{"formula": "a free-standing (210) film of 4 cation layers cut from brookite (Pbca) TiO2", "case": "indexed on a 9.2 × 5.4 × 5.1 Å cell, with 4 H2O taken up on each face per 73 Å² cell", "xc": "r²SCAN+rVV10", "remark": "not checked against measurements; sensitive to the arrangement of H", "vacuum-level difference ΔE_vac between the two sides (absolute value) [eV]": 0.38, "ΔIP vs. bare film (bulk VBM reference, mean of both surfaces) [eV]": -0.33}
{"formula": "8-cation-layer (11-20) free-standing slab of La₂O₃ in the hexagonal P-3m1 phase", "case": "H₂O adsorbed on both surfaces at 2 per 41 Å² each, indexed to lattice parameters 3.9, 3.9 and 6.1 Å", "xc": "PBEsol on r²SCAN+rVV10 geometries", "remark": "not checked against measurements; sensitive to the arrangement of H", "vacuum-level difference ΔE_vac between the two sides (absolute value) [eV]": 0.01}
{"formula": "a free-standing (-101) film of 8 cation layers cut from monoclinic (P21/c) HfO2", "case": "with 5 H2O taken up on each face per 35 Å² cell", "xc": "PBEsol on r²SCAN+rVV10 geometries", "remark": "not checked against measurements; some molecules are loosely bound and turn easily; sensitive to the arrangement of H", "vacuum-level difference ΔE_vac between the two sides (absolute value) [eV]": 0.00}
{"formula": "a free-standing (112) film of 8 cation layers cut from tetragonal (P42/nmc) Hf0.5Zr0.5O2", "case": "indexed on a 3.6 × 3.6 × 5.2 Å cell, Hf and Zr in alternate planes, with 2 H2O taken up on each face per 37 Å² cell", "xc": "r²SCAN on r²SCAN+rVV10 geometries", "remark": "not checked against measurements; it may have no barrier to the lower form; sensitive to the arrangement of H; only metastable", "vacuum-level difference ΔE_vac between the two sides (absolute value) [eV]": 0.46}
{"formula": "Pbcn ZrO₂ (100) slab in vacuum (6 cation layers)", "case": "indexed with a = 5.0 Å, b = 5.6 Å, c = 5.2 Å, 1 × (O → NH) per 29 Å² on each surface", "xc": "r²SCAN on r²SCAN+rVV10 geometries", "remark": "not checked against measurements; the Pbcn crystal isn't quite a minimum; it may have no barrier to the lower form; sensitive to the arrangement of H; only metastable", "vacuum-level difference ΔE_vac between the two sides (absolute value) [eV]": 0.00}